- amorphous InGaZnO4, Ga atom (bonded to 4 O; 3.77 Å from the defect) at an O vacancy (charge +2; the missing O was bonded to 1 In and 2 Zn; nearest metals In at 2.2 Å, Zn at 2.4 Å, Zn at 2.5 Å, Ga at 2.7 Å and Ga at 2.8 Å): LAK on r2SCAN geometries (remark: such values missed their lab check; a learned potential made the glass) quadrupole interaction constant C_Q of the ⁷¹Ga nucleus -10.3 MHz